DFT results

## TiAlO3 [Pnma]
WC results
net spin moment: 0.20 μB/atom

## CrRh3(311) slab [Pm-3m], 4.5 Å film
PBEsol results
remark: doubtful
net spin moment: 0.12 μB/atom